With GW (G₀W₀@PBE), we obtain for Cs2SiSe3 (space group C2/m) (+5.4% shear, axes [001] and [010]) a calculated smallest valence-to-conduction band gap at the same k-point of 3.937 eV.
Calculations on AlBNP (space group P-6m2) with B3LYP yield a calculated smallest valence-to-conduction band gap at the same k-point of 1.299 eV.